Simulation summary

crystal & theory & abs(E$_{c}$↑ − E$_{c}$↓) [eV] & interband spacing to the next-higher band at the electron band edge [eV] & minimum splitting between the top two valence bands near the VBM [eV] & effective hole mass m$_{h}$* along the direction of smallest mass [mₑ] & largest principal effective mass of holes [mₑ] & energy separation between the VBM and the opposite-spin valence band edge [eV] \\
\hline
CdS$_{4}$Y$_{2}$ thiospinel & a calculation of effective masses (r²SCAN on HSE06's structure, without spin-orbit coupling) & 0.00 & 1.17 & 0.00 & 1.10 & 1.10 & 0.00 \\
wurtzite magnesium telluride & a calculation of effective masses (r²SCAN on HSE06's structure, without spin-orbit coupling) & 0.00 & 0.41 & 0.00 & 0.95 & 1.75 & 0.00 \\